Simulation summary

methylated amorphous SiO2 (a model of SiOCH), with 2.8 Si-CH3 and 1.4 OH per nm², reaction BuNH2 → C4H10N* + H* (by N-H scission, opening one of the surface's Si-O bonds; BuNH2 = butylamine), 1.45 nm² cell / HSE06-D3(BJ)//r2SCAN+rVV10 (remark: r2SCAN+rVV10 missed its lab check on barriers; a lower path may exist; one patch of a glass that a learned potential made; the slab may have a lower form) / activation barrier (from the adsorbed state): 1.63 eV / transition-state energy (relative to the separated reactants): 0.51 eV
InGaZnO<sub>4</sub> in a low-density amorphous state at 5.53 g/cm³, O atom (bonded to 2 Ga and 1 Zn; 3.21 Å from the defect) at an O vacancy (charge 0; the missing O was bonded to 1 In and 2 Ga; nearest metals Ga at 1.5 Å, In at 1.7 Å, Ga at 2.5 Å, Zn at 3.3 Å and In at 3.4 Å) / LAK on r2SCAN geometries (remark: such values missed their lab check; a learned potential made the glass) / quadrupole coupling C_Q of ¹⁷O: 5.63 MHz